First-principles data

Task: estimate the MGGAC result for SrCaAl₂O₅ (Cm) (remark: doubtful).
Answer: hole eff. mass (directional harmonic avg.) 1.385 m_0

Task: estimate the BLYP result for zincblende MgTe.
Answer: hole eff. mass (directional harmonic avg.) 0.431 m_0

Q: What does HSE06 hybrid DFT give for K₂SI₃Br₃ (Fmm2) ((001) biaxial strain, ε = +2.4%) (remark: doubtful)?
A: The hole eff. mass (directional harmonic avg.) is 0.857 m_0.

Q: What does HSE06 hybrid DFT give for Ca₂MnSbO₆ (C2/m) (applied [001]–[010] shear of +2.4%) (remark: not the ground state)?
A: The hole eff. mass (directional harmonic avg.) is 1.116 m_0, the maximum spin magnetic moment on a single atom is 3.468 μB, the energy relative to the unstrained structure is 1.880 meV per atom and the shear stress is 2.125 GPa.

Q: What does DFT (PBEsol) give for Sr2AlNbO6 (Fm-3m) (+2.4% uniaxial strain along [111]) (remark: doubtful: the result may have an error that comes from the set-up or the analysis)?
A: The hole eff. mass (directional harmonic avg.) is 1.169 m_0.

Q: What does GLLB-SC give for CaSnO3 (R-3) (+2.25% shear strain between [0001] and [1-100]) (remark: doubtful)?
A: The hole eff. mass (directional harmonic avg.) is 2.623 m_0.

Task: estimate the HSE06+D3(BJ) result for C₉H₃BCl₄F₂N₂ (P1̄) (pressure: 1.5 GPa) (remark: doubtful).
Answer: hole eff. mass (directional harmonic avg.) 3.076 m_0

Q: What does WC give for TiSn₃S₇Se (R3m) (+1% strain applied along the [0001] axis) (remark: doubtful)?
A: The hole eff. mass (directional harmonic avg.) is 0.921 m_0.

Task: estimate the mBJ result for Pb₂ScTaO₆ (P4/mmm) (remark: doubtful).
Answer: hole eff. mass (directional harmonic avg.) 0.632 m_0

Q: What does DFT (PBEsol) give for CuGa₂PS₂ (I4̄m2)?
A: The hole eff. mass (directional harmonic avg.) is 0.270 m_0, the shear modulus (VRH average) is 41.42 GPa, the Young's modulus (Voigt–Reuss–Hill average) is 107.1 GPa, the stiffness matrix element C11 is 153.8 GPa and the stiffness matrix element C12 is 37.87 GPa.

Q: What does HSE06 hybrid DFT give for SiO2 (P1) (remark: doubtful)?
A: The hole eff. mass (directional harmonic avg.) is 4.435 m_0.

Q: What does TASK give for Na₂CuCl₃ (I4/mmm) (remark: doubtful)?
A: The hole eff. mass (directional harmonic avg.) is 3.017 m_0.